Calculations on the point defect F$_\text{i}$ in InGaZnO$_4$ (IGZO) (P2/m) (Ga and Zn ordered in rows, charge +2, spin 3/2, about Cs symmetry, nucleus: O with 2 Ga at 1.84 to 2.09 Å and 1 Zn at 2.24 Å, 5.75 Å from the atom with the most spin, mean of 2 alike) with PBEsol on HSE06 geometries yield a ¹⁷O isotropic hyperfine coupling constant of -9.03 MHz, an electron–nuclear dipolar coupling constant T for ¹⁷O (A∥ = A$_{iso}$ + 2T) of -21.5 MHz, a ¹⁷O nuclear quadrupole coupling e²Qq/h of -4.81 MHz and a N↑ − N↓ in the atom's Voronoi cell of 0.430 electrons.